r2SCAN meta-GGA run on PbAl₂GeO₆ (space group C2/c) finished: nearest neighbours (Ge–O) = 1.73 Å, nearest neighbours (Al–O) = 1.75 Å, nearest neighbours (Pb–O) = 2.53 Å
r2SCAN with spin–orbit coupling run on anti-Ruddlesden-Popper Ca4Sb2O (space group I4/mmm) finished: valence split off energy = 0.56 eV, valence spin splitting = 0.00 meV, valence spin splitting coefficient α = 0.00 eV Å, conduction spin splitting = 0.00 meV, conduction spin splitting coefficient α = 0.00 eV Å
r2SCAN+rVV10 run on Na₂TbYSe₄ (space group P2/m) finished: field gradient Vzz (Y) = 0.65 ×10²¹ V/m², field gradient's asymmetry (Y) = 0.04
r2SCAN+rVV10 shifted to the HSE06 gap run on SrCaMgCl6 (space group P-31c) finished: refractive index at 589 nm (across c) = 1.70, refractive index at 589 nm (along c) = 1.68
r2SCAN meta-GGA run on Rb2Al2O(BO3)2 (space group P21/c) finished: shear modulus = 16.8 GPa, Young's modulus = 44.1 GPa, Poisson ratio = 0.31, density = 3.07 g/cm³, hydrostatic bulk modulus = 36.4 GPa, universal anisotropy index = 2.1
r2SCAN meta-GGA run on NbRu3Ga2 (space group P4/mmm), 99Ru Mössbauer spectrum finished: mean isomer shift against Ru metal = -0.39 mm/s
r2SCAN meta-GGA run on Li2GdDyF8 (space group I-4) finished: volume = 12 Å³ per atom
r2SCAN meta-GGA run on TiAl₂₈ (space group I-43m) finished: electrons per atom (filled shells, Ti 3d) = 3.0, band centre from the Fermi level (filled shells, Ti 3d) = -1.60 eV, electrons per atom (filled shells, Al 3p) = 2.1, band centre from the Fermi level (filled shells, Al 3p) = -4.41 eV